- W3MoS7Se [P3m1, #156], -1.5% strain applied along the [1-100] axis: MACE-MPA-0+D3(BJ) (machine-learned potential) strain-induced change in total energy 3.166 meV atom⁻¹, uniaxial stress (tension positive) -3.760 GPa
- Al2TaNbS8 [C2], -1.5% biaxial strain in the (001) plane: DFT-PBEsol longest Nb bond length in the first coordination shell 2.279 Å, strain component in the direction normal to (001) 1.183 %
- CdRhPtBi [F-43m, #216]: DFT-PBEsol volume per atom 18.1 Å³ per atom
- AuTlAsCl [P3m1, #156], 1 GPa: rev-vdW-DF2 electronic DOS in a window of about ±0.2 eV centered on the Fermi energy 0.606 states/eV per atom